With r²SCAN+rVV10, we obtain for neutral I on the Sn site (I_Sn) in tetragonal Cs2SnBrI5 in I4mm (36-atom supercell, elemental reference states) (remark: doubtful: it includes the strain energy of another functional's geometry) a formation energy E_f of 3.43 eV.
With RPBE, we obtain for a neutral In-on-Ga antisite in In2GaSb3 in P3m1 (24-atom cell, from the pure elements) (remark: doubtful: it includes the strain energy of another functional's geometry) a formation energy E_f of 0.28 eV.